O2 on O-precovered Os(0001) (θO = 3/8 ML, O adjacent to the pair) by PET-MAD (a learned potential) => barrier to O2 dissociation 0.00 eV, O2 adsorption energy (dissociative) -5.67 eV